DFT results

Task: estimate the r2SCAN on r2SCAN+rVV10 geometries result for the adsorbed product of the step O-BCl2* + NH3 → O-BCl(NH2)* + HCl (earlier: BCl3 binds at O-H and loses Cl as HCl) on α-cristobalite SiO₂(101) with 4.9 Q³ silanols/nm² (surface concentration Γ = 0.61 nm⁻²) (remark: the product may have lower forms).
Answer: adsorbate-induced vacuum level shift relative to the adsorbate-free surface -0.27 eV